{"formula": "Cu2RhSn", "sg": "P4/mmm", "xc": "r²SCAN", "bandwidth of hyperbolic dispersion [eV]": 0.00, "mean ε2 over 800–2500 nm (interband only, no Drude term)": 23}